Computed values

DFT (r2SCAN) predicts that FeMnSb in P6_3mc, no. 186 has a maximum magnetic moment on an individual atom of 3.73 μB, a saturation magnetization of 0.00 T, an absolute value of the spin polarization at EF of 0.00 % and a magnetic energy difference ΔE = E_other − EFM (lowest-energy other order) of -112.6 meV per magnetic atom.
When Ga (Cmce) is measured, the cohesive energy is 2.81 eV per atom (0 K). When Ga (alpha (A11), Cmce) is measured, the density is 5.91 g/cm³. r2SCAN+rVV10 gives gallium in R-3m, no. 166 (spin-restricted) a crystal density of 5.41 g/cc, a cohesive energy of 2.96 eV/atom and a N(EF) of 0.199 per eV per atom.
DFT (r2SCAN) gives Cu3IrO5 in P-1, no. 2 a V/N of 11 Å³ per atom.
DFT (r2SCAN) predicts that Fe4NaSb12 in Im-3, no. 204 has a ΔEf of 0.0 eV/atom.
PET-MAD, harmonic, on a structure that the potential relaxed and DFT didn't predicts that CCa3Se in Cm, no. 8 has a lowest zone-center optical phonon frequency (MLIP, imaginary shown as negative) of -2 cm-1, a ML-potential frequency of the top Gamma-point phonon excluding the LO shift of 1737 cm-1, a lowest phonon frequency at cell-doubling wavevectors from a machine-learning potential (negative if imaginary) of -3 cm-1 and a MLIP maximum phonon frequency of 1737 cm-1.
r2SCAN+U gives Ba2NiO6Se in R-3m, no. 166 a bulk elastic modulus of 105 GPa.
DFT (r2SCAN) predicts that barium iodide(331) surface in Fm-3m, no. 225 has a surface energy γ of 0.2 J/m2.
r2SCAN+rVV10 predicts that HfMoO5 in Pbcn, no. 60 has a V/N of 12 Å³ per atom.
r2SCAN+U gives LiV2F6 in P42/mnm a shear modulus G of 39 GPa and an elastic modulus of 101 GPa.
HSE06 fit to orders, Monte Carlo predicts that AcLa2MnO3PTe in P4/nmm, no. 129 (transition: Néel) has an antiferromagnetic ordering temperature T_N by HSE06 total-energy mapping of 327 K.
r2SCAN+rVV10 gives Ba2Sr4Pb2NF in Cmmm a magnetic moment of 0.0 μB/atom.
r2SCAN+rVV10 gives As14CrCs18I10O4 in P1, no. 1 a V/N of 40 Å³ per atom.
DFT (r2SCAN) predicts that Ag2Cr5V3 in P4mm, no. 99 has a ΔEf of 0.1 eV/atom.
DFT (r2SCAN) gives Mo2O6Sn in P2_1/c, no. 14 a V/N of 11 Å³ per atom.
DFT (r2SCAN) gives FeMnSi in Pnma, no. 62 an E(lowest collinear) − E(spin spiral) of 0.0 meV per magnetic atom, a twist rate of the spin spiral of 0 ° per nm, an angular deviation δθ from collinearity for the nearest twisted spin pair in the magnetic spiral of 0.00 ° and a relative reduction in the energy cost of a spin twist due to competing magnetic couplings of 10 %.
hybrid DFT (HSE06) gives Mo3O7Zn in R3, no. 146 a calculated bandgap of 1.9 eV.
DFT (r2SCAN) predicts that beta-AsLiO6U in P-1, no. 2 has a V/N of 14 Å³ per atom.
DFT (r2SCAN) predicts that Ba4Bi2O9 in P21/c has a mass loss as O2 in the first decomposition step of 1.4 %.
r2SCAN+U+rVV10 gives F7FeRe in Pmmm, no. 47 a magnetic moment of 0.0 μB/atom.
DFT (r2SCAN) predicts that CaMgO5Rh2 in Cmcm, no. 63 has a magnetic moment of 0.0 μB/atom.
DFT (r2SCAN) gives Suzuki phase F8Li6Mg(100) surface a surface energy γ of 0.5 J/m2.
r2SCAN+U predicts that GaO3Ti in P2_1/c, no. 14 has a magnetic moment of 0.0 μB/atom.
r2SCAN+U gives CoO4Ti in I4_1md, no. 109 (remark: not an altermagnet) a transport spin polarization for the optimal current direction of 0.00 %, a maximal altermagnetic spin-splitting energy of 0.00 eV and a mean altermagnetic band splitting of 0.000 eV.
r2SCAN+U+rVV10 predicts that Pb3TiO4 in Pm has a magnetic moment of 0.0 μB/atom.
r2SCAN+rVV10 gives Cl9Mn5Te in P2_1/c, no. 14 a maximum magnetic moment on an individual atom of 4.40 μB, a saturation magnetization of 0.00 T and a magnetic energy difference ΔE = E_other − EFM (lowest-energy other order) of -51 meV per magnetic atom.
r2SCAN+U gives Cu3NiO5 in P-1, no. 2 a maximum magnetic moment on an individual atom of 1.56 μB and a magnetic energy difference ΔE = E_other − EFM (lowest-energy other order) of -7 meV per magnetic atom.
DFT (r2SCAN) predicts that Co2InNi3 in P2_1/m, no. 11 (remark: the magnetic order is undecided) has a maximum magnetic moment on an individual atom of 2.02 μB, a saturation magnetization of 0.79 T, an absolute value of the spin polarization at EF of 45 % and a magnetic energy difference ΔE = E_other − EFM (lowest-energy other order) of 0.0 meV per magnetic atom.
DFT (r2SCAN) predicts that FeGeTi in P-62m, no. 189 has a maximum magnetic moment on an individual atom of 2.29 μB, a saturation magnetization of 0.00 T, an absolute value of the spin polarization at EF of 0.00 % and a magnetic energy difference ΔE = E_other − EFM (lowest-energy other order) of -92 meV per magnetic atom.
r2SCAN+rVV10 gives Bi2SiTe5 in R-3m, no. 166 a magnetic moment of 0.0 μB/atom.
r2SCAN+U gives BaO20V8 in P2, no. 3 a shear modulus G of 17 GPa and an elastic modulus of 44 GPa.
In experiments on HfO2 (phase not stated), the formation enthalpy is -1113.5 kJ/mol (298 K). DFT (r2SCAN) gives hafnium oxide in Pbcn, no. 60 a ΔEf of -3.8 eV/atom.
DFT (r2SCAN) predicts that AlNbO6Pt in P4_2nm, no. 102 has a magnetic moment of 0.0 μB/atom.